| Formula | System | Method | Remark | Energy change on reactive adsorption of the gas-phase molecule (negative if exothermic) [eV] |
|---|---|---|---|---|
| Si2Cl6 adsorbed on hydroxylated monoclinic HfO2(-111), with 2.3 terminal OH, 2.3 bridging OH and 2.3 H2O per nm² | coverage 0.76 per nm², reacted: split into Si2Cl4 (on O) and 2 × Cl (on Hf), 2 Si-Cl bonds opened | rev-vdW-DF2//r²SCAN+rVV10 | not checked against measurements; other products may be lower | -2.14 |